compound; space group; system; theory; remark; result
WAg2S4; #111; temp. 300 K; r²SCAN+rVV10; -; "cutoff frequency for 50% of the phonon heat transport 27 1/cm; cutoff frequency for 90% of the phonon heat transport 85 1/cm"
NH4AsO2; #14; free holes; r²SCAN + SOC; -; "300 K Seebeck coefficient when doped to 1e+18 carriers per cubic centimeter 688 μV K⁻¹; 300 K Seebeck coefficient when doped to 1e+19 carriers per cubic centimeter 490 μV K⁻¹; 300 K Seebeck coefficient when doped to 1e+20 carriers per cubic centimeter 295 μV K⁻¹; 300 K Seebeck coefficient when doped to 1e+21 carriers per cubic centimeter 118 μV K⁻¹"
CrSr2O3Br; #129; temp. 300 K; r²SCAN+U+rVV10; -; "cubic anharmonicity of the forces at classical thermal amplitudes as a percentage of the harmonic term 16; percentage contribution of four-phonon processes to the scattering of heat-carrying phonons 8; wave-like tunneling share of κL in percent 5"
Bi6HfO8(PO4)2; C2; holes; HSE06 + SOC; -; "300 K Seebeck coefficient when doped to 1e+18 carriers per cubic centimeter 686 μV K⁻¹; 300 K Seebeck coefficient when doped to 1e+19 carriers per cubic centimeter 489 μV K⁻¹; 300 K Seebeck coefficient when doped to 1e+20 carriers per cubic centimeter 294 μV K⁻¹; 300 K Seebeck coefficient when doped to 1e+21 carriers per cubic centimeter 116 μV K⁻¹"
Gd5Fe2B6; R-3m; -; DFT (PBEsol); -; bulk resistivity at room temperature 68.0 micro-ohm cm
Ti3O3N2; #63; -; DFT (r2SCAN); -; "dE_g/dT due to thermal expansion at 300 K -0.02 meV/K; zero-point lattice expansion (ZPLE) contribution to the band gap ZPR -7 meV; thermal expansion contribution to the band gap renormalization at 300 K (including zero-point expansion) -10 meV"
PtK2C2; #164; -; HSE06 + SOC; -; thermoelectric power of the undoped crystal at 900 K with density-of-states scattering -545 μV K⁻¹
ZnSb2O4; P42/mbc; electrons; r²SCAN + SOC; -; "300 K Seebeck coefficient when doped to 1e+18 carriers per cubic centimeter -638 μV K⁻¹; 300 K Seebeck coefficient when doped to 1e+19 carriers per cubic centimeter -440 μV K⁻¹; 300 K Seebeck coefficient when doped to 1e+20 carriers per cubic centimeter -245 μV K⁻¹; 300 K Seebeck coefficient when doped to 1e+21 carriers per cubic centimeter -74 μV K⁻¹"
Ga2BaGeS6; #1; -; DFT (r2SCAN); -; E_form -1.11 eV/atom
VO(AsO4); Pnma; holes; r²SCAN + SOC; -; "600 K Seebeck coefficient when doped to 1e+18 carriers per cubic centimeter 786 μV K⁻¹; 600 K Seebeck coefficient when doped to 1e+19 carriers per cubic centimeter 587 μV K⁻¹; 600 K Seebeck coefficient when doped to 1e+20 carriers per cubic centimeter 389 μV K⁻¹; 600 K Seebeck coefficient when doped to 1e+21 carriers per cubic centimeter 192 μV K⁻¹"
Sr6P3N; #148; -; r²SCAN+rVV10; -; computed smallest direct band-gap energy Eg,dir 1.26 eV
TcBr3; #59; -; r²SCAN+rVV10 and PBEsol+U; -; "wavenumber of the most intense infrared band 208 1/cm; integrated molar absorption coefficient of the strongest IR band 120 km/mol; total IR intensity 214 km/mol; maximum polar-mode LO frequency ωLO 274 1/cm"
TaMg2LaN4; #31; -; DFT (r2SCAN); signs depend on the cell's orientation; "second-order non-linear optical coefficient d33 -8.10 pm/V; second-order non-linear optical coefficient d31 7.36 pm/V; second-order non-linear optical coefficient d32 3.53 pm/V"
Dy3NiAlS7; P63; at 300 K; DFT (r2SCAN); -; "cutoff frequency for 50% of the phonon heat transport 36 1/cm; cutoff frequency for 90% of the phonon heat transport 82 1/cm"
La4RuCd; F-43m; -; DFT (r2SCAN); -; bulk modulus (K) 49 GPa
Cu4HfSe4; I-42m; -; DFT (r2SCAN); -; "C11 103 GPa; C12 43.7 GPa; C13 51.3 GPa; C33 100 GPa; C44 32.9 GPa; C66 40.3 GPa"